Calculated properties

1. monoclinic ZrO2 (space group P21/c), Sc on Zr's site next to Y on Zr's site, charge -1, spin 1/2, about C1 symmetry, nucleus: Sc with 7 O at 2.08 to 2.28 Å, part of the defect, 2.15 Å from the atom with the most spin: HSE06 hybrid DFT (remark: transition-metal guests' couplings missed their lab check; this charge is never the stable one) weakest principal component of the scandium-45 hyperfine interaction -12.7 MHz, scandium-45 principal hyperfine parameter of second-largest magnitude -13.5 MHz, largest-magnitude principal ⁴⁵Sc HFCC -14.0 MHz, ⁴⁵Sc contact hyperfine coupling due to core spin polarization 1.59 MHz
2. bare α-Al2O3(0001), P atom (bonded to 3 Cl, and to Al of the surface) of intact adsorbed PCl3, coverage 0.73 per nm²: r2SCAN ΔSCF on r2SCAN+rVV10 geometries (remark: not checked against measurements; at best metastable, as a reacted form is lower) ΔBE_initial(P 2p3/2) vs. P bonded to 3 Cl in PCl3(g) 0.97 eV
3. the reaction CH3CH(CH3)OH* → CH3CH(CH3)O* + H* on Ir(111) precovered with 3.1 acac per nm², 1.61 nm² cell, acac: acetylacetonate: r2SCAN+rVV10//rev-vdW-DF2 (remark: the same calculation in rev-vdW-DF2 missed its lab check on clean surfaces' barriers; the layer has a lower arrangement that the search missed; the search may have missed a lower arrangement of the layer) transition-state energy relative to the adsorbed reactant 1.02 eV, E_TS − E(gas-phase reactant) 0.22 eV
4. Pd on Ti's site in amorphous Ti42Si8N50, mean over sites: PBEsol on r2SCAN geometries (remark: not checked against measurements; a learned potential made the glass) E_f of the substitutional defect relative to bulk Pd and bulk Ti 2.78 eV
5. carborundum (space group F-43m), uniaxial strain ε_zz, z ⊥ (100), ε_xx = ε_yy = ε_xy = 0: r2SCAN meta-GGA ΔV/V_0 at 1.2% tensile strain 1.2 %, ΔV/V_0 at 3% tensile strain 3.0 %, ΔV/V_0 at 6% tensile strain 6.0 %, ΔV/V_0 at 9% tensile strain 9.0 %, ΔV/V_0 at 12% tensile strain 12.0 %, ΔV/V_0 at 15% tensile strain 15.0 %
6. platinum dialuminide (space group Fm-3m), CaF2-type, tensile loading along [100] at a fixed hydrostatic tensile stress of 2 GPa, remaining stresses relaxed, σ and ε referenced to the hydrostatic state: r2SCAN meta-GGA (remark: past the first instability in r2SCAN) transverse strain ε_⊥ orthogonal to [010] and the load under an applied tensile strain of 55% -11.9 %, transverse strain ε_⊥ orthogonal to [010] and the load under an applied tensile strain of 57.5% -12.1 %, transverse strain ε_⊥ orthogonal to [010] and the load under an applied tensile strain of 60% -12.3 %
7. a-SiO2 (4.1 F/nm²), etch step (*O)SiF3 + HF(g) + NH3(g) → *OH + NH3(g) + SiF4(g) (HF breaking the last Si-O back bond, with NH3 as the proton's relay; once the site has reacted with 2 HF), scission of the 1.60 Å bond at the Si with starting bonds Si-F 1.56, 1.57, 1.57 Å and Si-O 1.60 Å, in-plane cell area 1.45 nm²: HSE06-D3(BJ)//r2SCAN+rVV10 (remark: r2SCAN+rVV10 missed its lab check on barriers; a barrierless path may exist; a higher saddle may lie on the way; one patch of a glass that a learned potential made; one site of one small amorphous model; the saddle covers only a later part of the step; the surface is metastable, as it has a lower form) barrier height relative to the separated reactants -0.63 eV
8. HfF4(100) surface, ligand transfer F* + Al(CH3)3 → CH3* + AlF(CH3)2, which hands CH3 to a top Hf atom (originally bonded to 6 F; already with 1 CH3 in place of as many F), 1.52 nm² slab cell: ωB97M-V//r2SCAN+rVV10 (remark: r2SCAN+rVV10 missed its lab check on barriers; a higher saddle may lie on the way; a lower path may exist; the saddle may be that of another motion) intrinsic activation energy (relative to the adsorbed reactant) 0.48 eV, TS energy relative to separated reactants -0.68 eV, reverse activation barrier relative to the adsorbed products 0.80 eV
9. zircon (ZrSiO4), vacant Zr site (VZr), N↑ − N↓ equivalent to 1 μB at q = +1 and 0 μB at q = 0: r2SCAN meta-GGA (remark: the spin is unsure; this method missed its lab check) ε(+1/0) − E_v 0.36 eV, donor ionization energy (+1/0) 4.87 eV
10. intermediate in the aqueous oxidation of the Si-Si bond of Si(OH)3-Si(OH)3 (a cluster model of silicon) by HO2⁻, 3 further explicit waters, etchant at 1 mol/L, multistep oxidation; at this point: with the bond whole: B3LYP-D4/C-PCM Si–Si_LG distance (LG: leaving group) 2.378 angstrom
11. zinc-blende GaP (space group F-43m), Ge on P's site, charge 0, spin 1/2, about C1 symmetry, nucleus: P with 4 Ga at 2.35 to 2.37 Å, 3.83 Å from the atom with the most spin: HSE06 hybrid DFT (remark: sensitive to the k-mesh) Voronoi spin population of the atom 0.029 electrons, spin-up minus spin-down s occupation in the atom's PAW sphere 0.001 electrons, PAW-sphere p spin population of the atom 0.018 electrons
12. second transition state in the aqueous cleavage of the Ge-Ge bond of Ge(OH)2-Ge on an edge of a ten-atom cage cut from germanium and capped with H, as on a (100) face (a cluster model of germanium) by F⁻, 3 further explicit waters, etchant at 1 mol/L, associative path; at this point: Ge-Ge breaks: B3LYP-D4/C-PCM Ge–Ge_LG distance (LG: leaving group) 3.628 angstrom, absolute value of the imaginary frequency 34 1/cm
13. gaseous Mo(CH3CH2O)Cl3: r2SCAN-D4//ωB97X-D3(BJ) (remark: the singlet is spin-contaminated, so the true gap may be twice this) singlet–triplet splitting E(S) − E(T) 41.0 kJ/mol
14. Ni-terminated δ-Ni2Si(100) (axes b < a < c) precovered with 5.7 SiCl per nm² with adsorbed atomic Cl, slab cell with a surface area of 1.05 nm²: rev-vdW-DF2 (remark: the layer rearranges into a higher form than its reference, and a lower one may exist) closest Cl(ads)–Ni(surf) contact 2.27 angstrom, closest Cl(ads)–Si(surf) contact 2.30 angstrom
15. an α-In2Se3-type monolayer of In2O3, relaxed from a polar start, fourfold metal below and sixfold above: r2SCAN meta-GGA (remark: not checked against measurements; another form is lower than the polar one) computed E_gap 0.65 eV
16. reaction Ni(EtCp)2(g) + 14 O2(g) → Ni(s) + 14 CO2(g) + 9 H2(g): optB88-vdW//rev-vdW-DF2 (remark: this method missed its lab check, putting depositions too far uphill) electronic energy of reaction -55.63 eV, ΔG at 200 °C with each gas at 1 bar -60.96 eV, ΔG at 300 °C with each gas at 1 bar -61.81 eV, ΔG at 400 °C with each gas at 1 bar -62.69 eV
17. beta-Si3N4 (space group P63/m), Ir on Si's site, charge 0, spin 1/2, about Cs symmetry, nucleus: Si with 4 N at 1.71 to 1.72 Å, 3.14 Å from the atom with the most spin: r2SCAN on HSE06 geometries (remark: the isotropic part lacks core polarization) isotropic hyperfine constant a(²⁹Si) -12.8 MHz, anisotropic ²⁹Si hyperfine constant b (A∥ = a + 2b) -1.73 MHz
18. non-crystalline InGaZnO4, reaction Zn-O + H2 → Zn-H + H-O of one molecule with one Zn-O bond, one typical scissile bond of 1.99 Å, first coordination shell of the attacked Zn: 4 O, of the leaving O: 3 Zn, 1 In at 107°, 108° and 126° from the bond: PBE0-D3(BJ) on r2SCAN+rVV10 geometries (remark: not checked against measurements; a learned potential made the glass; the search is unsure in glasses with a metal) pre-reaction complex (PRC) formation energy from the free gas molecule and the empty glass host 0.76 eV
19. amorphous In-Zn oxide (In:Zn = 1:2), metal with a share of the trapped electrons at an O vacancy (charge 0): LAK on r2SCAN geometries (remark: such values missed their lab check, which had only other elements; a learned potential made the glass; some sites may ionize in a larger cell; some sites aren't minima in HSE06; some sites include a lasting rearrangement of the glass) mean abs(C_Q) of ¹¹⁵In over 21 sites where the atom is In 242 MHz, lowest absolute value of C_Q(¹¹⁵In) across 21 sites occupied by indium 61 MHz, ¹¹⁵In C_Q magnitude (max. of 21 In sites) 469 MHz, standard deviation (1σ) of the magnitude of the ¹¹⁵In quadrupolar coupling constant C_Q over 21 In sites 103 MHz, mean abs(C_Q) of ¹¹⁵In bonded to 3 O (6 sites) 309 MHz, mean abs(C_Q) of ¹¹⁵In bonded to 4 O (10 sites) 246 MHz
20. zinc-blende InP (space group F-43m), P on In's site next to P on In's site, charge +1, spin 1/2, about C1 symmetry, nucleus: In with 4 P at 2.54 to 2.59 Å, 6.42 Å from the atom with the most spin: HSE06 hybrid DFT (remark: this charge is never the stable one) Voronoi spin population of the atom 0.024 electrons, spin-up minus spin-down s occupation in the atom's PAW sphere 0.007 electrons, PAW-sphere p spin population of the atom 0.012 electrons, d-projected spin magnetization within the atom's PAW sphere 0.004 electrons
21. reaction Ni(EtCp)2* → Ni(cyclo[C(CHCH3)CHCHCHCH])(EtCp)* + H* on Ni/Si-terminated NiSi(111) precovered with 1.3 (EtCp) per nm², slab cell with a surface area of 1.54 nm²: optB88-vdW//rev-vdW-DF2 (remark: the same calculation in rev-vdW-DF2 missed its lab check on clean surfaces' barriers; the clean surface's cell may differ in width) transition-state destabilisation relative to the clean surface, both energies referenced to the gas (positive = less stable) -0.15 eV
22. amorphous GeSe, reaction Ge-Ge + H2O → Ge-OH + H-Ge of one molecule with one Ge-Ge bond, at one 2.5 Å bond picked as typical, with the attacked Ge bonded to 2 Se and 2 Ge, and the leaving Ge to 2 Se and 2 Ge at angles of 92°, 99° and 144° to the bond: PBE0-D3(BJ) on r2SCAN+rVV10 geometries (remark: barely checked against measurements; a learned potential made the glass; probably about 0.2 eV too low, to judge by coupled cluster on molecules) transition-state energy relative to the gas-phase molecule and pristine glass 1.69 eV, transition-state energy above the molecule's lowest state beside the bond 2.22 eV
23. ordered Hf0.5Zr0.5O2 (space group P-1), substitutional Pt impurity at the Zr site (PtZr), ordered alloy, elemental reference states for all atomic chemical potentials: HSE06 hybrid DFT (remark: a hybrid suits this metal reservoir poorly; not checked against measurements) defect formation energy at the valence band maximum (q = -4) 25.74 eV
24. O vacancy with 2 H atoms added near the interface between amorphous SiO2 and β-Ga2O3(-201), site 1.0 Å deep in the β-Ga2O3 layer from interface 1: HSE06 hybrid DFT (remark: one site in one model; a metastable level; the passivant doesn't stay bonded at the defect; the defect moves or rebonds away from this site; its depth differs with its charge; this method missed its lab check) ε(+3/+2) above the β-Ga2O3 valence band maximum 1.55 eV